Si$_{2}$Sb$_{3}$ (P2$_{1}$/m, No. 11) by r²SCAN+rVV10 => calculated band gap 0.00 eV
OsTa$_{2}$Si(110) (P4$_{2}$/n, No. 86) by GGA-PBEsol => surface energy 2.49 J/m2
Ni$_{5}$Ba$_{10}$O$_{17}$(001) (Immm, No. 71) by r²SCAN => surface energy 0.41 J/m2
Zn$_{4}$BaO$_{5}$ (P1, No. 1), no spin by r²SCAN => volume 14.1 Å³/atom
ordered Sr$_{0.4}$Ca$_{0.6}$O (C2/m, No. 12) by r²SCAN => formation energy -3.10 eV/atom
Mg$_{5}$B$_{4}$ (Immm, No. 71) by r²SCAN => formation energy 0.02 eV/atom
NiAgKF$_{6}$(110) (F$\bar{4}$3m, No. 216) by r²SCAN+U => surface energy 0.72 J/m2
Ru$_{2}$P$_{2}$S (P2$_{1}$, No. 4) by r²SCAN+rVV10 => formation energy -0.67 eV/atom
Bi$_{3}$GaAg$_{3}$Sc (P4/mmm, No. 123), no spin by r²SCAN+rVV10 => formation energy -0.16 eV/atom
K$_{2}$TiSi$_{3}$O$_{9}$ (P6$_{3}$/m, #176) by r²SCAN => formation energy -2.97 eV/atom [measured: formation enthalpy -3.0368 eV/atom (wadeite, 298 K, drop-solution calorimetry)]
RhCo$_{7}$ (Fm$\bar{3}$m, No. 225) by r²SCAN => volume 11.4 Å³/atom
Sr2Y2CP2 (I4/mmm) by r²SCAN => magnetic moment 0.00 μB/atom
Co$_{2}$La$_{2}$S$_{5}$ (Cmc2$_{1}$, No. 36) by HSE06+D3 => calculated band gap 1.89 eV
molybdenum dinitride (MoN$_{2}$) (R3m, No. 160) by r²SCAN => magnetic moment 0.00 μB/atom
PtAu2CrO6 (P2/m) by r²SCAN+U => density 10.48 g/cm³, energy above competing phases 62 meV/atom, states at Fermi level 0.23 per eV per atom
ZnSbSe (R3m, No. 160) by r²SCAN+D4 => calculated band gap 0.00 eV
MgCu$_{2}$SiTe$_{3}$S (Cm, No. 8) by the RPA on the volume (on r²SCAN's orbitals) => volume by the RPA 25.16 Å³ per atom
Al$_{3}$HfSi (Pmmm, No. 47) by r²SCAN => density 5.68 g/cm³, energy above competing phases 34 meV/atom, cohesive energy 4.68 eV/atom, states at Fermi level 0.26 per eV per atom
VTiN$_{2}$ (C2/c, No. 15), double counting: following, kelvin: 600 by PBEsol+DMFT at 600 K => magnetic ions' share of the states at the poorer edge of the gap by DMFT, taken as 0 if there is no gap or a wide band sets it 0.00 %
rhombohedral bismuth iron oxide by r²SCAN => weak magnetisation μ0M 7.8 mT
Te$_{2}$Se$_{4}$ (C2/m, No. 12) by r²SCAN+rVV10 => bulk modulus 13 GPa
SnZnV$_{6}$ (Amm2, No. 38) by r²SCAN => volume 14.5 Å³/atom
OsAlO$_{4}$ (C2/m, No. 12) by HSE => calculated least direct gap 1.59 eV
Mn$_{2}$SrP$_{2}$ (Pnma, No. 62) by r²SCAN+rVV10 => density 4.29 g/cm³, energy above competing phases 43 meV/atom, cohesive energy 4.15 eV/atom